Simulation summary

According to PBEsol, the Ag-Au-Sn compound Ag$_4$AuSn (C2) (-3.6% axial strain along [001] at fixed cross-section) (remark: without LO-TO splitting) has a highest zone-center phonon frequency of 188 cm-1.
According to HSE06, VGeSb (I4mm) (on the lattice of VGeAs) (remark: without LO-TO splitting) has a highest zone-center phonon frequency of 319 cm-1.
At the PBEsol level, FeMn$_3$B$_2$ (iron manganese boride) (Fmm2) (remark: without LO-TO splitting) shows a highest zone-center phonon frequency of 630 cm-1.
According to HSE06, Ag2CO3 (P21/m) (at 10 GPa) (remark: without LO-TO splitting) has a highest zone-center phonon frequency of 1621 cm-1.
According to PET-OMAD-S (machine-learned potential), In5AsSb4 (I-4m2) (remark: without LO-TO splitting) has a highest zone-center phonon frequency of 195 cm-1.
At the PBEsol level, Au3Zn (P63/mmc) (remark: without LO-TO splitting) shows a highest zone-center phonon frequency of 166 cm-1.
According to r2SCAN, CdIn2GeN4 (I-42m) (remark: without LO-TO splitting) has a highest zone-center phonon frequency of 707 cm-1.
According to PET-MAD-S 1.6 (machine-learned potential), MgY$_2$B$_6$ (magnesium yttrium boride) (P6/mmm) (remark: without LO-TO splitting) has a highest zone-center phonon frequency of 618 cm-1.